| formula | case | functional | remark | log10 of the prefactor of the reaction from the adsorbed state in s⁻¹ at 250 °C | log10[k(250 °C)/s⁻¹] for the adsorbed precursor state reacting |
|---|---|---|---|---|---|
| amorphous SiO₂ film surface with an areal OH density of 4.1/nm² | reaction [C2H3O2]* + RuCp2 → C5H5* + [C2H3O2]Ru(C5H5) (RuCp2 = bis(cyclopentadienyl)ruthenium) at a full inhibitor layer of acetic acid (bound by AcOH + OH* → C2H3O2* + H2O; 3.4 per nm²), less one molecule per cell,, 1.45 nm² periodic slab, gas held at 10 Pa | transition-state theory on r2SCAN+rVV10 | not checked against measurements; from a constrained structure, not a true saddle; one patch of a glass that a learned potential made; the slab has a lower form; with estimated vibrations | 11.6 | -17.0 |
| bare TiN(100) slab | reaction [C5H4N]* + Hf(NMe2)4 → NMe2* + [C5H4N]Hf(NMe2)3* (Hf(NMe2)4 = tetrakis(dimethylamido)hafnium) at a full inhibitor layer of pyridine (bound by pyridine → C5H4N* + ½ H2; 4.5 per nm²), less one molecule per cell,, 1.78 nm² periodic slab, gas held at 10 Pa | transition-state theory on r2SCAN+rVV10 | not checked against measurements; from a constrained structure, not a true saddle; its electronic state is in doubt; with estimated vibrations | 7.8 | -22.2 |
| bare ruthenium(0001) | reaction [C5H7O2]* + Ru(chd)(CO)3 → [C5H7O2]Ru(chd)(CO)2* + CO (Ru(chd)(CO)3 = tricarbonyl(1,3-cyclohexadiene)ruthenium) at a full inhibitor layer of acetylacetone (enol) (bound by Hacac → C5H7O2* + ½ H2; 2.5 per nm²), less one molecule per cell,, 1.57 nm² periodic slab, gas held at 10 Pa | transition-state theory on r2SCAN+rVV10 | not checked against measurements; an unconfirmed saddle; with estimated vibrations | 13.1 | -13.9 |
| amorphous HfO₂ film surface with an areal OH density of 6.7/nm² | reaction O-H* + HfCl4 → O-HfCl3* + HCl at a full inhibitor layer of ethanethiol (bound by EtSH + OH* → C2H5S* + H2O; 3.3 per nm²), less one molecule per cell,, 1.19 nm² periodic slab, gas held at 10 Pa | transition-state theory on r2SCAN+rVV10 | not checked against measurements; one patch of a glass that a learned potential made; with estimated vibrations | 13.1 | -2.4 |
| bare tungsten(110) | reaction Hf(NEtMe)4 → C12H31HfN4* + H* (by C-H scission; Hf(NEtMe)4 = tetrakis(ethylmethylamido)hafnium) at a full inhibitor layer of butylphosphonic acid (bound by BuPO3H2 → PC4H10O3* + ½ H2; 5.4 per nm²), less one molecule per cell,, 1.48 nm² periodic slab, gas held at 10 Pa | transition-state theory on r2SCAN+rVV10 | not checked against measurements; a higher saddle may lie on the way; an unconfirmed saddle; the reference layer relaxed to a lower form; with estimated vibrations | 9.4 | -12.6 |
| β-Si₃N₄(0001) with mixed OH/NH termination (6.0 and 6.0 groups per nm², respectively) | reaction [C4H12NSi]* + Ru(tmm)(CO)3 → [C4H12NSi]Ru(tmm)(CO)2* + CO (Ru(tmm)(CO)3 = tricarbonyl(trimethylenemethane)ruthenium) at a full inhibitor layer of bis(dimethylamino)dimethylsilane (bound by SiMe2(NMe2)2 + H* → SiC4H12N* + C2H7N; 2.0 per nm²), less one molecule per cell,, 1.50 nm² periodic slab, gas held at 10 Pa | transition-state theory on r2SCAN+rVV10 | not checked against measurements; an unconfirmed saddle; the slab has a lower form; with estimated vibrations | 12.4 | -10.3 |
| bare Mo(110) | reaction [C4H9S]* + Mo(NMe2)4 → NMe2* + [C4H9S]Mo(NMe2)3 (Mo(NMe2)4 = tetrakis(dimethylamido)molybdenum) at a full inhibitor layer of butanethiol (bound by BuSH → C4H9S* + ½ H2; 5.9 per nm²), less one molecule per cell,, 1.54 nm² cell, gas at 10 Pa | transition-state theory on r2SCAN+rVV10 | not checked against measurements; from a constrained structure, not a true saddle; its electronic state is in doubt; with estimated vibrations | 9.4 | -51.2 |
| amorphous InGaZnO4 with 6.9 OH per nm² | reaction HfCl4 → HfCl3* + Cl* at a full inhibitor layer of (dimethylamino)trimethylsilane (bound by SiMe3(NMe2) + H* → SiC3H9* + C2H7N; 3.4 per nm²), 1.16 nm² cell, gas at 10 Pa | transition-state theory on r2SCAN+rVV10 | not checked against measurements; from a constrained structure, not a true saddle; one patch of a glass that a learned potential made; the slab has a lower form; with estimated vibrations | 10.6 | -2.5 |
| dimerized Si(100)-(2×1) surface saturated with one H atom per dimer atom | reaction Si-H* + SiMe3(NMe2) → Si-NMe2* + SiHMe3 (SiMe3(NMe2) = (dimethylamino)trimethylsilane), 1.18 nm² periodic slab, gas held at 10 Pa | transition-state theory on r2SCAN+rVV10 | this method missed its lab check on sticking probabilities; with estimated vibrations | 9.9 | -3.3 |
| hydroxylated m-ZrO₂(1̄11) surface (4.5 bridging OH/nm²) | reaction Mo(MeCp)(CO)2(NO) → Mo(MeCp)(CO)(NO)* + CO (Mo(MeCp)(CO)2(NO) = dicarbonyl(methylcyclopentadienyl)(nitrosyl)molybdenum), 1.33 nm² periodic slab, gas held at 10 Pa | transition-state theory on r2SCAN+rVV10 | this method missed its lab check on sticking probabilities; a lower path may exist | 12.9 | 4.0 |
| AlN(0001), with NH2 on three in four of the top Al atoms and NH3 on the rest | reaction NH2* + AcOH → OAc* + NH3 (AcOH = acetic acid), 1.00 nm² cell, gas at 10 Pa | transition-state theory on r2SCAN+rVV10 | this method missed its lab check on sticking probabilities; a lower path may exist; the polar slab has an unscreened field; with estimated vibrations | 12.2 | -14.6 |
| bare copper(111) | reaction [C4H9S]* + Zr(NMe2)4 → NMe2* + [C4H9S]Zr(NMe2)3 (Zr(NMe2)4 = tetrakis(dimethylamido)zirconium) at a full inhibitor layer of butanethiol (bound by BuSH → C4H9S* + ½ H2; 6.1 per nm²), less one molecule per cell,, 1.48 nm² periodic slab, gas held at 10 Pa | transition-state theory on r2SCAN+rVV10 | not checked against measurements; a higher saddle may lie on the way; a surface atom is drawn up, over an unknown barrier; an inhibitor lifts off the surface, over an unknown barrier; from a constrained structure, not a true saddle; the true top may be higher; with estimated vibrations | 10.7 | -18.1 |